Simulation summary

crystal	symmetry	case	theory	result
Y2MgAu6(112)	No. 139	-	r²SCAN	WF 3.63 eV
stannite Cu2ZnGeS4	I-42m	temperature: 300	HSE	HSE06 κ_ph(300 K) along the crystallographic c axis from the Peierls–Boltzmann equation 7.40 W/mK